Simulation summary

Task: estimate the r2SCAN+rVV10 result for BaTlH3 [Pm-3m].
Answer: cell volume per atom 17.2 A^3/atom

Task: estimate the DFT-r2SCAN result for LiMg2Ga2 [P4/m].
Answer: cell volume per atom 17.9 A^3/atom